First-principles data

| compound | space group | system | theory | remark | result |
|---|---|---|---|---|---|
| Ta(110) with 4.9 Cl per nm² on its terrace | - | etch step *TaO + *Cl → TaOCl(g) (the Ta is an adatom, and takes Cl from the terrace), 1.23 nm² cell | RPBE//r2SCAN+rVV10 | not checked against measurements; a higher saddle may lie on the way; its electronic state is in doubt; other bonds change too; the open-shell product is less sure | overall energy barrier, desorption included (largest energy rise from any state to any later state) 4.06 eV |
| IrSi | Pnma, No. 62 | F interstitial, F kicks out one Si and occupies its site, HF and H2 partial pressures of 1 bar each, neglecting compound formation | r2SCAN+rVV10 on rescaled r2SCAN geometries | not checked against measurements | log10 of the equilibrium concentration of dissolved F in atoms per host atom at 100 °C -48.4; log10 of the equilibrium concentration of dissolved F in atoms per host atom at 400 °C -28.9; log10 of the equilibrium concentration of dissolved F in atoms per host atom at 800 °C -19.8 |
| near-interfacial In DB backed by one O and two As in the Al2O3/InAs(001) heterostructure (In-terminated substrate) | - | 0.7 Å into the InAs from interface 2, the lower cation-terminated (001) face of InAs against Al2O3, total charge +1, reaction: In-H + H in a bond of the channel → bare In + H2 | HSE06 | one path at one site in one model; not checked against measurements | forward activation energy 0.68 eV; barrier height for the reverse reaction 1.49 eV; total-energy change from initial to final state -0.81 eV |
| ZrB2 | P6/mmm, No. 191 | Rh replacing B | PBEsol on r2SCAN geometries | not checked against measurements; may not be converged with the cell's size | defect formation energy of dissolved Rh, chemical potentials fixed by bulk Rh and bulk B 4.31 eV |
| pristine anatase TiO2(101) | - | ordered monolayer of the phosphonic acid C6H6F9O3P (R-PO(OH)2 → RPO3H* + H*, R = 1H,1H,2H,2H-perfluorohexyl, H* on a surface anion) | r2SCAN+rVV10 on rev-vdW-DF2 geometries | this kind of calculation missed its lab check | molecular areal density of lowest energy per molecule (candidates 2.07, 2.58 and 3.45) 2.58 molecules/nm² |
| TiSi2 | Fddd, No. 70 | vacant Ti site paired with a C interstitial, in a hole beside the vacant site, with a the shortest axis and c the longest | r2SCAN + defect scattering theory | not checked against measurements | direction-averaged residual resistivity per atomic percent in the dilute limit 44.4 μΩ cm per at.%; dilute-limit defect resistivity per at.% for current along a 40.1 μΩ cm per at.%; dilute-limit defect resistivity per at.% for current along b 37.7 μΩ cm per at.%; c-axis residual resistivity per atomic percent in the dilute limit 55.3 μΩ cm per at.% |
| TiB2 | P6/mmm, No. 191 | chlorine trapped by the titanium vacancy, Cl coordination: 6 B + 2 Ti | RPBE on rescaled r2SCAN geometries | not checked against measurements | binding energy Eb between the vacancy and the Cl interstitial (zero-point vibrations omitted, positive if binding is favourable) 6.54 eV; zero-point-corrected vacancy binding energy E_bind of interstitial Cl (ZPE from r2SCAN, positive when binding is favorable) 6.58 eV |
| hydroxylated α-Al2O3(0001) termination with 15.3 μ-OH/nm² | - | C atom (in a molecule with no bond to the surface; bonded to 3 H and Si; one of 3 alike) of intact adsorbed SiMe3(OEt), surface coverage 0.73 nm⁻² | r2SCAN ΔSCF on r2SCAN+rVV10 geometries | its lab check passed, but had no case like this | C 1s core-level binding energy (CLBE, from the surface's pre-adsorption vacuum level, aligned to one measured peak) 288.98 eV |
| C interstitial near the amorphous HfO2/amorphous InGaZn4O7 interface | - | 4.3 Å into the amorphous HfO2 from interface 1, bonded to 3 O at charge +4, bonded to 1 Hf + 2 O at charge +2 | HSE06 | one site in one model; one charge is only metastable; includes a wider rearrangement of the stack; not converged with the cell's size; this method missed its lab check; includes rebonding | vertical defect level above the valence band edge of amorphous InGaZn4O7, charge state +3 to +4 1.08 eV; relaxation energy after the vertical transition from charge +3 to +4 3.04 eV; mass-weighted structural difference between the equilibrium geometries in charge states +4 and +3 17.4 amu^½ Å |
| the aqueous reaction H2O2 + SiCl(OH)2(NHSiH3) → SiH3(NH2) + SiCl(OH)2(OOH) | - | undissociated molecules at 1 mol/L in pure water, no explicit solvent | ωB97M-V/SMD//B3LYP-D4 | checked against only a few measurements | G(products) − G(reactants) at 25 °C -5.3 kJ/mol; electronic energy change of the reaction -1.3 kJ/mol |
| Sb_Bi in free-standing monolayer BiOCl | - | - | HSE06 | - | equilibrium charge state at midgap 0.00 e; highest stable charge state 2 e; q_min (stable charge states) 0.00 e |
| second transition state in the aqueous cleavage of the Ge-Ge bond of GeH(GeH3)(OH)-GeH3 (a cluster model of germanium) by OH⁻ with N(CH3)4⁺ | - | 3 further explicit waters, etchant at 1 mol/L, its parts already together, associative path; at this point: Ge-Ge breaks | B3LYP-D4/C-PCM | the vibrations don't confirm a saddle | interatomic distance r(Ge-Ge) for the bond to the departing group 3.628 Å; imaginary frequency magnitude 28 cm^-1 |
| sinoite (Si2N2O) | - | Co replacing Si, charge -2, spin 3/2, about C1 symmetry, nucleus: Co with 1 O at 1.87 Å and 3 N at 1.95 to 1.96 Å, part of the defect and with the most spin | PBEsol on HSE06 geometries | transition-metal guests' couplings missed their lab check; the orbital term is left out, and may be large | isotropic hyperfine coupling constant of ⁵⁹Co -104 MHz; axial hyperfine interaction constant b for Co-59 (A∥ = a + 2b) 28.4 MHz |
| V_O near the interfaces of SiO2 on the two polar faces of 4H-SiC | - | 5.2 Å into the amorphous SiO2 from interface 1, the Si face, (0001), of 4H-SiC against SiO2, total charge 0, reaction: Si-Si + a free H atom → Si• + H-Si, or a bridge of H | LC-ωPBE | one path at one site in one model; more than one step, with one saddle converged; not checked against measurements | barrier height for the reverse reaction 2.19 eV |
| V_Ga near the interface of SiO2 on the polar faces of GaN | - | 5.9 Å into GaN from interface 1, Ga-polarity (0001) face of GaN touching SiO2, 4 bonds to N | HSE06 | one site in one model; a metastable level; a broken-symmetry spin state; this method missed its lab check | vertical trap level above EV of GaN, charge state +1 → 0 1.11 eV; relaxation energy after the vertical transition from charge +1 to 0 0.38 eV; vertical trap level above EV of GaN, charge state 0 → +1 0.25 eV; relaxation energy after the vertical transition from charge 0 to +1 0.48 eV; mass-weighted structural difference between the equilibrium geometries in charge states +1 and 0 2.0 amu^½ Å |
| clean (-111)-oriented monoclinic HfO2 surface | - | C atom (in C4H12NSi; bonded to 3 H and C; one of 2 alike) of the adsorbed product of the step SiH2(NEt2)2 → SiH2(NEt2)* + NEt2*, surface coverage 0.76 nm⁻² | r2SCAN ΔSCF on r2SCAN+rVV10 geometries | not checked against measurements; the product may have lower forms | C 1s core-level shift (CLS) relative to C bonded to 3 H and C in gas-phase SiH2(NEt2)2 0.03 eV; initial-state part of the C 1s shift (relative to C bonded to 3 H and C in gaseous SiH2(NEt2)2) 1.15 eV; final-state (screening) part of the C 1s shift (relative to C bonded to 3 H and C in gaseous SiH2(NEt2)2) -1.12 eV |